Calculated properties

formula	space group	system	method	remark	result
Si(111) surface capped with one H per outermost atom and then modified by adding HF at an areal density of 0.9 nm⁻²	-	recoil ejection of SiF from the surface, kick along the outward normal to the group SiF as a whole, which has 3 Si-Si bonds to the surface and whose Si lies 1.63 Å below the highest atom, 1.15 nm² cell at 0 K, one trajectory after a recoil of 9.024 eV	r2SCAN molecular dynamics	-	greatest force pulling the SiF back 4.69 eV/Å; rise of the SiF at the greatest force 1.16 Å; angle of its flight from the normal (as the SiF comes clear) 1 degrees; kinetic energy of its lateral motion (as the SiF comes clear) 0.00 eV; kinetic energy of its rotation and vibration (as the SiF comes clear) 0.01 eV; kinetic energy of the slab (as the SiF comes clear) 0.84 eV
platinum silicide (001) surface	Pnma	outer planes as cut: Pt/Pt/Si/Si at depths of 0.0/0.7/1.3/2.3 Å, axes: 5.7 × 3.6 × 6.0 Å	optB88-vdW//rev-vdW-DF2	not checked against measurements	surface energy (at mid-range chemical potentials) 1.70 J/m2
180° domain wall parallel to (11-20) in AlP (wurtzite, P6_3mc)	-	the armchair inversion boundary	HSE06 on r2SCAN+rVV10 geometries	not checked against measurements; small changes of the gap are unreliable	calculated band gap (of a single domain, on the supercell's k-mesh) 2.93 eV; calculated band gap (with the walls, on the supercell's k-mesh) 2.90 eV; valence band edge relative to a single domain's 0.01 eV; conduction band edge relative to a single domain's -0.02 eV
4H-silicon carbide	P6_3mc	(Vac_Si–F_i) defect complex, 4H polytype, charge -2, spin 1/2, on the quasi-cubic site of Si, about Cs symmetry	DD-PBE0 on HSE06 geometries	-	net spin on all the C atoms 0.91 electrons; net spin on all the F atoms 0.04 electrons; net spin on all the Si atoms 0.05 electrons
alpha-aluminum oxide	-	Ag interstitial migration, path: the lowest for long-range travel within one plane, charge +1	DFT-HSE06	a rival form or path lies close; not checked against measurements	migration volume (positive if pressure raises the barrier) -0.4 Å³; slope of the migration barrier with tensile biaxial strain in the (001) plane -33 meV/%; slope of the migration barrier with tensile strain under uniaxial stress along [100] (minimum over orientations) -98 meV/%; slope of the migration barrier with tensile strain under uniaxial stress along [100] (maximum over orientations) 79 meV/%
P42/nmc tetragonal ZrO2, Ba on 6.25% of cation sites, compensating O vacancies on 3.12% of O sites	-	stress-free, one quasi-random Zr30Ba2O62 cell	DFT-r2SCAN	the same calculation in r2SCAN+rVV10 missed its lab check; the tetragonal cell is distorted, and is tetragonal only on average	energy relative to the polar Pca21 phase -8.6 meV per formula unit
alpha-quartz silicon dioxide	P3_221	point defect C_i, net spin 0 μB at charge +2 and 1 μB at charge +1	HISS	the same atoms are lower as another defect; one charge is never the lowest (negative U); such values missed their lab check	relaxation energy (charge +2, from the geometry of charge +1) 4.42 eV; relaxation energy (charge +1, from the geometry of charge +2) 2.42 eV
CH2N adsorbed on Al-terminated RuAl(100)	-	-	r2SCAN+rVV10//rev-vdW-DF2	the same calculation in rev-vdW-DF2 missed its lab check	formation energy (against CH4(g), NH3(g) and H2(g)) 1.51 eV